Simulation summary

Compound & System & Functional & Remark & Result \\
\hline
amorphous Ga-Zn oxide (Ga:Zn = 1:5) & Zn atom (neighbours O at 1.94, 1.94 and 2.05 Å; H at 1.62 Å; nearest metal Zn at 2.93 Å; 1.62 Å from the defect) at an O vacancy holding one H (charge -1; as H on metal; the missing O was bonded to 5 Zn; nearest metals Zn at 2.0 Å, Zn at 2.0 Å, Zn at 2.2 Å, Zn at 2.4 Å and Zn at 2.5 Å) & LAK ΔSCF on r2SCAN geometries & not checked against measurements; a learned potential made the glass; it may ionize in a larger cell; metals trap two of the electrons, and in HSE06 such forms are almost never as stable as charge +1; without the cell's charged background, about 0.2 eV higher per unit of positive charge & core-level Zn 2p binding-energy shift (relative to its element's mean in the defect-free film) -0.22 eV \\
WF6 adsorbate on a bare (001)-oriented slab of β-Mo2N-structured tetragonal W2N & coverage 0.68 per nm², intact & r2SCAN+rVV10 & partly dissociated, with a bond stretched by over 18%; the surface is metastable, as it has a lower form & shortest bond from adsorbate W to surface W 2.61 Å; shortest bond from adsorbate W to surface N 2.14 Å; shortest bond from adsorbate F to surface W 2.07 Å; largest change in W-F bond length on adsorption 0.364 Å \\